The (010) surface of Sr3CaGe2 (Ibam) (ending in Sr over Ge) was studied in r²SCAN, where its theoretical band gap at the surface equals 0.61 eV.
Within r²SCAN, the (010) face of Pb3O4 (lead oxide) (Pbam, #55) (terminated by Pb (out of PbO), with O (out of PbO) and O beneath) is found to have a theoretical band gap at the surface of 1.35 eV.
Within r²SCAN+rVV10, the (001) face of C16H12CdN10S2 (P-1, #2) (H-terminated, with CH, H, a half layer of C, a half layer of C, N, C and C beneath) is found to have a theoretical band gap at the surface of 3.28 eV.
The (100) face of ordered In0.75Ga0.25Sb (P-43m, #215) (terminated by a half layer of In, with 2 Sb beneath) was studied in r²SCAN+rVV10, where its theoretical band gap at the surface equals 0.11 eV.
The (11-24) face of AgSbTeO6 (P-31c, #163) (O-terminated, with AgSbTeO4 beneath) was studied in r²SCAN, where its theoretical band gap at the surface equals 0.70 eV.
Within r²SCAN, the (21-30) face of 6H-ZnS (terminated by a half layer of ZnS, with ZnS beneath) is found to have a theoretical band gap at the surface of 2.54 eV.
Within r²SCAN, the (110) surface of zinc-blende GaP (F-43m) (ending in GaP over GaP) is found to have a theoretical band gap at the surface of 1.32 eV.
Within r²SCAN+U, the (100) face of SrCoF5 (strontium cobalt fluoride) (C2/c, #15) (F-terminated, with F and SrCoF beneath) is found to have a theoretical band gap at the surface of 2.22 eV.
Within r²SCAN+U, the (01-12) face of 3R-CuFeO2 (O-terminated, with CuFe beneath) is found to have a theoretical band gap at the surface of 0.93 eV.
Within r²SCAN, the (001) face of BaBi6O4(PO4)4 (P-1, #2) (Bi-terminated, with O beneath) is found to have a theoretical band gap at the surface of 4.09 eV.
The (010) face of Ba3Si2As4 (C2/c, #15) (Ba-terminated, with Ba and 2 As beneath) was studied in r²SCAN+rVV10, where its theoretical band gap at the surface equals 0.77 eV.
Within r²SCAN, the (110) surface of NaCaIrH6 (F-43m) (ending in 2 H over NaCaIrH2) is found to have a theoretical band gap at the surface of 3.31 eV.
The (11-1) face of Ba2Pd(PO4)2 (C2/m, #12) (O-terminated, with P, O, O, O and Ba beneath) was studied in r²SCAN, where its theoretical band gap at the surface equals 1.29 eV.
Within r²SCAN+U+rVV10, the (10-10) face of Cs3Cr2Cl9 (cesium chromium chloride) (P6_3/mmc, #194) (terminated by a half layer of Cs, with Cl beneath) is found to have a theoretical band gap at the surface of 2.85 eV.
Within r²SCAN+rVV10, the (001) surface of C6H8Cl2O4Pb2 (P21/c) (ending in Cl (out of HOCl) over PbH (out of PbHCO), half a plane of H, HCl (out of HOCl), O (out of HOCl), half a plane of H, CO (out of PbHCO), C, C, C, C, PbHCO, 2 H, HOCl, HO (out of HOCl) and 2 H) is found to have a theoretical band gap at the surface of 2.65 eV.
Within r²SCAN, the (100) face of InRhO3 (indium rhodium oxide) (Pnma, #62) (terminated by 2 O, with InO beneath) is found to have a theoretical band gap at the surface of 0.44 eV.